## monoclinic HfO2, vanadium atom occupying a Hf lattice site, overall spin moment 0 μB when the defect charge is +1, 1 μB when it is 0
r²SCAN + one-dimensional multiphonon theory with HSE06 coupling results
remark: the host also self-traps holes; depends on where the coupling is taken; such values missed their lab check badly, and real capture can be far faster
direct nonradiative multiphonon hole capture cross section at T = 300 K, initial charge state 0: 4.2e-16 cm²